Calculated properties

TiNbSi4 (Amm2), (010) surface, 7.1 Å film by GGA-PBE -> surface energy 1.80 J/m²
orthorhombic CaCl2 (Pnnm), (001) surface, 6.2 Å film by MACE-MPA-0 (machine-learned potential) (remark: doubtful) -> surface energy 0.44 J/m²
α-LiAlO$_2$(11$\bar{2}$0) surface (R$\bar{3}$m, No. 166), 8.4-Å-thick slab by PET-OMAD-S (machine-learned potential) -> surface energy 2.18 J/m²
Hf2Ag (I4/mmm), (100) surface, 4.8 Å film by GGA-PBEsol (remark: doubtful: it includes the strain energy of another functional's geometry) -> surface energy 2.22 J/m²
ordered Ga$_{0.4}$Al$_{0.6}$As(11$\bar{2}$0) surface (R3m, No. 160), 8.1-Å-thick slab by GGA-PBE -> surface energy 0.64 J/m²
thortveitite-type Mg$_2$As$_2$O$_7$(110) surface (C2/m, No. 12), 5.2-Å-thick slab by MACE-MPA-0 (machine-learned potential) -> surface energy 0.56 J/m²
CoPd$_2$Ni(110) surface (Pmm2, No. 25), 6.4-Å-thick slab by GGA-PBEsol -> surface energy 1.87 J/m²
BaAg2SnS4 (I222), (001) surface, 8.3 Å film by SevenNet-l3i5 (machine-learned potential) -> surface energy 0.16 J/m²
RuB2 (Pmmn), (100) surface, 5.7 Å film by r2SCAN+rVV10 (remark: doubtful: it includes the strain energy of another functional's geometry) -> surface energy 2.96 J/m²
CdPb(11$\bar{2}$0) surface (R$\bar{3}$m, No. 166), 8.5-Å-thick slab by GGA-PBEsol -> surface energy 0.48 J/m²
RuCoNiGe6 (Imm2), (110) surface, 13.1 Å film by rev-vdW-DF2 (remark: doubtful: it includes the strain energy of another functional's geometry) -> surface energy 0.93 J/m²
TlInBi2 (Pmma), (100) surface, 9.7 Å film by GGA-PBEsol -> surface energy 0.37 J/m²
CsBrF(110) surface (I4/mmm, No. 139), 9.1-Å-thick slab by LDA (remark: doubtful: it includes the strain energy of another functional's geometry) -> surface energy 0.17 J/m²
Zn$_2$C(001) surface (P4$_2$/mnm, No. 136), 4.9-Å-thick slab by GGA-PBEsol -> surface energy 1.74 J/m²
rock-salt MgSe (Fm-3m), (110) surface, 11.7 Å film by PET-MAD-S 1.6 (machine-learned potential) -> surface energy 0.84 J/m²
L21 TiCo$_2$Sn(110) surface, 6.4-Å-thick slab by CHGNet 0.3.0 (machine-learned potential) -> surface energy 0.88 J/m²